compound  symmetry  case  theory  conduction band minimum below the vacuum level [eV]  experiment
zinc-blende aluminium arsenide(110) surface  F$\bar{4}$3m, cubic  14.2 Å film  HSE06@PBE  4.21  AlAs (zincblende, F-43m): electron affinity = 3.5 eV (298 K)
GaP  R-3m  (0001) surface, 6.4 Å film  PBEsol+SOC  3.29  GaP (F-43m): electron affinity = 4 eV (300 K)
PtTe2  -  P substituting for Te in a sheet, 4.17% P  PBE  4.50  -
BiGeSbTe4  -  two-dimensional structure  PBEsol  4.32  -
ordered AlP$_{0.5}$As$_{0.5}$(11$\bar{2}$0) surface  R3m, rhombohedral  9.9 Å film  PBE  4.58  -
MgInAlO4  R3m  (11-20) surface, 4.9 Å film  PBEsol  3.92  -
InBPSb  P3m1  (11-20) surface, 5.8 Å film  PBE0@PBE  4.17  -
Cd2HgCl6  -  sheet  PBEsol  4.90  -